First-principles data

r2SCAN run on ZnFeHf₄ (P4/mmm, no. 123) (remark: doubtful: it includes the strain energy of another functional's geometry) finished: heat of formation = -0.10 eV/atom
rev-vdW-DF2 run on Sn₂ZrS₄Se₂ (C2/m, no. 12) finished: heat of formation = -0.77 eV/atom
HSE06 run on InCaAsS (R3m, no. 160) finished: heat of formation = -1.10 eV/atom
SCAN run on Zn₄PbSe₅ (I4/mmm, no. 139) finished: heat of formation = -0.38 eV/atom
SCAN+rVV10 run on NaK₂GeOF₅ (I4mm, no. 107) (remark: doubtful: it includes the strain energy of another functional's geometry) finished: heat of formation = -2.81 eV/atom
HSE06 run on HfAg₃KTe₄ (P4̄3m, no. 215) finished: heat of formation = -0.66 eV/atom
HSE06 run on LaLi₂KBr₆ (R3, no. 146) finished: heat of formation = -1.97 eV/atom
HSE06 run on Pd₈Pt₄TiZr₃ (I4/mmm, no. 139) finished: heat of formation = -1.02 eV/atom
optB88-vdW run on Rb4IrS4 (C2/m) (remark: not the ground state; doubtful: it includes the strain energy of another functional's geometry) finished: heat of formation = -0.92 eV/atom
HSE06 run on ordered AlP₀.₈₇₅As₀.₁₂₅ (Fmm2, no. 42) (remark: doubtful: it includes the strain energy of another functional's geometry) finished: heat of formation = -0.72 eV/atom
PBEsol run on Ga₅NiLa (P4/mmm, no. 123) finished: heat of formation = -0.47 eV/atom
r2SCAN run on In₃Ag₈ (C2/m, no. 12) finished: heat of formation = -0.05 eV/atom
RPA@r2SCAN run on Al₂NiPt (Fm3̄m, no. 225) finished: heat of formation = -0.81 eV/atom
LDA run on ZrHf₂Se₄Te₂ (P3̄m1, no. 164) (remark: doubtful: it includes the strain energy of another functional's geometry) finished: heat of formation = -1.18 eV/atom
rVV10 run on C6F4S4 (P21/c) finished: heat of formation = -0.32 eV/atom
MS-B86bl run on cubic perovskite NbBaO₃ finished: heat of formation = -2.75 eV/atom
TM run on AuSb₃O₆ (P2/m, no. 10) finished: heat of formation = -0.99 eV/atom
HSE06 run on ZnSnPb₂S₄ (P4/mmm, no. 123) (remark: doubtful: it includes the strain energy of another functional's geometry) finished: heat of formation = -0.42 eV/atom
r2SCAN+D4 run on AgGaSO (Pc), P1 order with 50% unlike pairs (remark: doubtful: it includes the strain energy of another functional's geometry) finished: heat of formation = -0.99 eV/atom
LDA run on BiSnIn (I4mm, no. 107) (remark: doubtful: it includes the strain energy of another functional's geometry) finished: heat of formation = 0.06 eV/atom
r2SCAN run on Sn₇S₆Te (R3̄m, no. 166) finished: heat of formation = -0.36 eV/atom
LDA run on Ru₃Ir₃W₂ (P3̄m1, no. 164) finished: heat of formation = -0.27 eV/atom
HSE06 run on Bi₂Ag (P3̄m1, no. 164) finished: heat of formation = 0.16 eV/atom
HSE06 run on Al₂OTe₂ (Imm2, no. 44) finished: heat of formation = -1.25 eV/atom